First-principles data

r²SCAN+rVV10 run on thallium tin sulfide (Tl4SnS3) (P4/ncc) finished: 3p orbital population per S atom (occupied states) = 4.6, sulfur 3p band centre (filled states only, valence band top at zero) = -2.62 eV
r2SCAN meta-GGA run on Sc8GeAs3Te4 (R-3m) finished: 5p orbital population per Te atom (occupied states) = 4.7, occupied Te 5p band center relative to the Fermi level = -3.99 eV
r2SCAN meta-GGA run on ZrTi2NiPd3As4 (Pm) finished: 4d orbital population per Zr atom (occupied states) = 3.2, occupied Zr 4d band center relative to the Fermi level = -3.04 eV, 3d orbital population per Ti atom (occupied states) = 2.9, occupied Ti 3d band center relative to the Fermi level = -2.21 eV, 3d orbital population per Ni atom (occupied states) = 8.9, occupied Ni 3d band center relative to the Fermi level = -2.07 eV
r²SCAN+rVV10 run on C10H13O11Pr (P-1) finished: 2p orbital population per O atom (occupied states) = 4.8, oxygen 2p band centre (filled states only, valence band top at zero) = -3.69 eV
r2SCAN meta-GGA run on barium protactinium vanadium oxide (Ba2PaVO6) (Fm-3m) finished: 5p orbital population per Ba atom (occupied states) = 5.9, barium 5p band centre (filled states only, valence band top at zero) = -13.02 eV, 6d orbital population per Pa atom (occupied states) = 1.7, protactinium 6d band centre (filled states only, valence band top at zero) = -4.88 eV, 5f orbital population per Pa atom (occupied states) = 1.6, protactinium 5f band centre (filled states only, valence band top at zero) = -3.81 eV
r2SCAN meta-GGA run on yttrium copper sulfide (Y6CuS4) (Cmcm) finished: 4d orbital population per Y atom (occupied states) = 2.1, occupied Y 4d band center relative to the Fermi level = -2.91 eV, 3d orbital population per Cu atom (occupied states) = 9.7, occupied Cu 3d band center relative to the Fermi level = -3.06 eV, 3p orbital population per S atom (occupied states) = 4.6, occupied S 3p band center relative to the Fermi level = -5.39 eV
r2SCAN meta-GGA run on silver gold silicide (AgAu5Si) (P4/mmm) finished: 4d orbital population per Ag atom (occupied states) = 9.9, occupied Ag 4d band center relative to the Fermi level = -4.46 eV, 5d orbital population per Au atom (occupied states) = 9.7, occupied Au 5d band center relative to the Fermi level = -4.79 eV, 3p orbital population per Si atom (occupied states) = 3.1, occupied Si 3p band center relative to the Fermi level = -4.93 eV
r2SCAN meta-GGA run on BaReO4F (C2/m) finished: 2p orbital population per F atom (occupied states) = 5.8, fluorine 2p band centre (filled states only, valence band top at zero) = -0.93 eV
r2SCAN meta-GGA run on Cu3InSe4 (I-42m) finished: 3d orbital population per Cu atom (occupied states) = 9.6, occupied Cu 3d band center relative to the Fermi level = -2.32 eV, 5s orbital population per In atom (occupied states) = 1.1, occupied In 5s band center relative to the Fermi level = -6.17 eV, 5p orbital population per In atom (occupied states) = 1.6, 4p orbital population per Se atom (occupied states) = 4.7
r²SCAN+rVV10 run on lanthanum aluminum telluride (La5Al2Te2) (Cmce) finished: 5d orbital population per La atom (occupied states) = 2.2, occupied La 5d band center relative to the Fermi level = -1.76 eV, 4f orbital population per La atom (occupied states) = 0.1, occupied La 4f band center relative to the Fermi level = -1.49 eV, 3p orbital population per Al atom (occupied states) = 2.2, occupied Al 3p band center relative to the Fermi level = -1.15 eV
r2SCAN meta-GGA run on intermetallic Pd2ZnIn (P4/mmm) finished: 5p orbital population per In atom (occupied states) = 2.4, occupied In 5p band center relative to the Fermi level = -3.87 eV
r²SCAN+rVV10 run on C15H12Cl2N2 (P-1) finished: 3p orbital population per Cl atom (occupied states) = 5.1, chlorine 3p band centre (filled states only, valence band top at zero) = -3.71 eV
r²SCAN+U run on K2FeF4 (I4/mmm) finished: 3p orbital population per K atom (occupied states) = 6.0, potassium 3p band centre (filled states only, valence band top at zero) = -13.52 eV, 3d orbital population per Fe atom (occupied states) = 6.2, iron 3d band centre (filled states only, valence band top at zero) = -3.29 eV, 2p orbital population per F atom (occupied states) = 5.8, fluorine 2p band centre (filled states only, valence band top at zero) = -4.94 eV
r²SCAN+rVV10 run on intermetallic LaZnBi2 (P4/nmm) finished: 5d orbital population per La atom (occupied states) = 2.2, 4f orbital population per La atom (occupied states) = 0.2, occupied La 4f band center relative to the Fermi level = -1.57 eV, 3d orbital population per Zn atom (occupied states) = 10, occupied Zn 3d band center relative to the Fermi level = -8.19 eV, 6s orbital population per Bi atom (occupied states) = 1.7
r²SCAN+rVV10 run on FeN2Se2 (C2/m) finished: 3d orbital population per Fe atom (occupied states) = 6.5, occupied Fe 3d band center relative to the Fermi level = -2.96 eV, 2p orbital population per N atom (occupied states) = 3.0, occupied N 2p band center relative to the Fermi level = -7.10 eV, 4p orbital population per Se atom (occupied states) = 4.3, occupied Se 4p band center relative to the Fermi level = -3.38 eV
r2SCAN meta-GGA run on Ti4GaC2Bi (P-6m2) finished: 3d orbital population per Ti atom (occupied states) = 2.8, occupied Ti 3d band center relative to the Fermi level = -2.52 eV, 4s orbital population per Ga atom (occupied states) = 1.3, occupied Ga 4s band center relative to the Fermi level = -5.88 eV, 4p orbital population per Ga atom (occupied states) = 2.3, occupied Ga 4p band center relative to the Fermi level = -2.36 eV
r2SCAN meta-GGA run on Hf8C3P2N3 (P-3m1) finished: 5d orbital population per Hf atom (occupied states) = 2.7, occupied Hf 5d band center relative to the Fermi level = -3.94 eV, 2p orbital population per C atom (occupied states) = 3.4, occupied C 2p band center relative to the Fermi level = -3.35 eV, 3p orbital population per P atom (occupied states) = 3.8, occupied P 3p band center relative to the Fermi level = -3.65 eV
r2SCAN meta-GGA run on Pr3Si2S8I (C2/c) finished: 5d orbital population per Pr atom (occupied states) = 1.7, 3p orbital population per Si atom (occupied states) = 2.2, 3p orbital population per S atom (occupied states) = 4.7, sulfur 3p band centre (filled states only, valence band top at zero) = -2.15 eV, 5p orbital population per I atom (occupied states) = 5.3, iodine 5p band centre (filled states only, valence band top at zero) = -1.14 eV
r2SCAN meta-GGA run on PbHBrF2 (P21/m) finished: 6s orbital population per Pb atom (occupied states) = 2.0, lead 6s band centre (filled states only, valence band top at zero) = -5.86 eV, 6p orbital population per Pb atom (occupied states) = 0.9, lead 6p band centre (filled states only, valence band top at zero) = -2.96 eV, 1s orbital population per H atom (occupied states) = 0.3, hydrogen 1s band centre (filled states only, valence band top at zero) = -7.58 eV
r2SCAN meta-GGA run on Na4P4O8N4H4·2H2O (C2/c) finished: 3p orbital population per P atom (occupied states) = 1.3, phosphorus 3p band centre (filled states only, valence band top at zero) = -5.58 eV, 2p orbital population per O atom (occupied states) = 5.1, oxygen 2p band centre (filled states only, valence band top at zero) = -2.65 eV, 2p orbital population per N atom (occupied states) = 4.5, nitrogen 2p band centre (filled states only, valence band top at zero) = -4.34 eV
r2SCAN meta-GGA run on vanadium molybdenum gallium carbide (VMoGaC) (P63mc) finished: 4p orbital population per Ga atom (occupied states) = 2.2, occupied Ga 4p band center relative to the Fermi level = -3.65 eV, 2p orbital population per C atom (occupied states) = 3.2, occupied C 2p band center relative to the Fermi level = -5.27 eV
r2SCAN meta-GGA run on intermetallic Ca4Mg3Ir2 (C2/m) finished: 5d orbital population per Ir atom (occupied states) = 8.9, occupied Ir 5d band center relative to the Fermi level = -1.95 eV
r2SCAN meta-GGA run on Hf4NbIn3 (P4/mmm) finished: 5p orbital population per In atom (occupied states) = 2.3, occupied In 5p band center relative to the Fermi level = -3.11 eV
r²SCAN+U run on NiFe2(PO4)2 (P21/c) finished: 3d orbital population per Ni atom (occupied states) = 8.2, nickel 3d band centre (filled states only, valence band top at zero) = -3.85 eV, 3d orbital population per Fe atom (occupied states) = 6.2, iron 3d band centre (filled states only, valence band top at zero) = -3.19 eV, 3p orbital population per P atom (occupied states) = 1.0, phosphorus 3p band centre (filled states only, valence band top at zero) = -6.93 eV
r2SCAN meta-GGA run on intermetallic Mo7Cr (R-3m) finished: 4d orbital population per Mo atom (occupied states) = 5.2, occupied Mo 4d band center relative to the Fermi level = -2.92 eV, 3d orbital population per Cr atom (occupied states) = 5.0, occupied Cr 3d band center relative to the Fermi level = -2.31 eV
r²SCAN+rVV10 run on CsRbPdCl4 (Pmmm) finished: 5p orbital population per Cs atom (occupied states) = 6.0, cesium 5p band centre (filled states only, valence band top at zero) = -6.64 eV, 4p orbital population per Rb atom (occupied states) = 6.0, rubidium 4p band centre (filled states only, valence band top at zero) = -9.13 eV, 4d orbital population per Pd atom (occupied states) = 8.8, palladium 4d band centre (filled states only, valence band top at zero) = -1.37 eV
r2SCAN meta-GGA run on silver zinc germanide (Ag14ZnGe) (Amm2) finished: 4d orbital population per Ag atom (occupied states) = 9.9, occupied Ag 4d band center relative to the Fermi level = -4.81 eV, 3d orbital population per Zn atom (occupied states) = 10, occupied Zn 3d band center relative to the Fermi level = -7.67 eV, 4s orbital population per Ge atom (occupied states) = 1.8, occupied Ge 4s band center relative to the Fermi level = -8.30 eV
r2SCAN meta-GGA run on lanthanum rhodium oxide (LaRh2O5) (Pnma) finished: 5d orbital population per La atom (occupied states) = 1.1, occupied La 5d band center relative to the Fermi level = -4.27 eV, 4f orbital population per La atom (occupied states) = 0.2, occupied La 4f band center relative to the Fermi level = -3.04 eV, 4d orbital population per Rh atom (occupied states) = 7.1, occupied Rh 4d band center relative to the Fermi level = -2.98 eV
r²SCAN+rVV10 run on C17H12N6O3S2 (C2/c) finished: 2p orbital population per C atom (occupied states) = 2.6, carbon 2p band centre (filled states only, valence band top at zero) = -5.26 eV, 1s orbital population per H atom (occupied states) = 0.7, hydrogen 1s band centre (filled states only, valence band top at zero) = -5.90 eV, 2p orbital population per O atom (occupied states) = 4.2, oxygen 2p band centre (filled states only, valence band top at zero) = -5.34 eV
r2SCAN meta-GGA run on intermetallic YSc3Zn8 (P3m1) finished: 4d orbital population per Y atom (occupied states) = 2.9, occupied Y 4d band center relative to the Fermi level = -2.06 eV, 3d orbital population per Sc atom (occupied states) = 2.1, occupied Sc 3d band center relative to the Fermi level = -1.51 eV, 3d orbital population per Zn atom (occupied states) = 9.9, occupied Zn 3d band center relative to the Fermi level = -7.43 eV
r2SCAN meta-GGA run on Y6Cu2Al (Immm) finished: 4d orbital population per Y atom (occupied states) = 2.1, occupied Y 4d band center relative to the Fermi level = -1.35 eV, 3d orbital population per Cu atom (occupied states) = 9.7, occupied Cu 3d band center relative to the Fermi level = -3.40 eV, 3p orbital population per Al atom (occupied states) = 2.6, occupied Al 3p band center relative to the Fermi level = -1.63 eV
r2SCAN meta-GGA run on lanthanum manganese platinum germanide (La2MnPt3Ge4) (P-4m2) finished: 5d orbital population per La atom (occupied states) = 2.2, occupied La 5d band center relative to the Fermi level = -2.73 eV, 4f orbital population per La atom (occupied states) = 0.2, occupied La 4f band center relative to the Fermi level = -1.92 eV, 3d orbital population per Mn atom (occupied states) = 5.5, occupied Mn 3d band center relative to the Fermi level = -3.20 eV